Calculated properties

amorphous indium gallium oxide (In:Ga = 2:1 in atomic ratio) with interstitial hydrogen, Fermi level at the conduction band minimum (CBM), statistics over 32 possible electron trap sites | r2SCAN (remark: a learned potential made the glass) | share of sites whose stable charge is +1 100 %
interstitial H in amorphous In-Ga-Zn oxide (In:Ga:Zn = 4:1:1), 28 sampled sites that can trap electrons, Fermi level at the conduction band minimum | r2SCAN (remark: a learned potential made the glass) | share of sites whose stable charge is +1 100 %
an O vacancy holding one H in amorphous In-Ga-Zn oxide (In:Ga:Zn = 3:1:2), 14 sampled sites that can trap electrons, Fermi level at the conduction band minimum | HSE06 (relaxed in HSE06) (remark: a learned potential made the glass; not checked against measurements) | share of sites whose stable charge is +1 100 %
interstitial H in amorphous In-Zn oxide (In:Zn = 1:3), 28 sampled sites that can trap electrons, Fermi level at the conduction band minimum | DD-PBE0 (remark: a learned potential made the glass) | share of sites whose stable charge is +1 100 %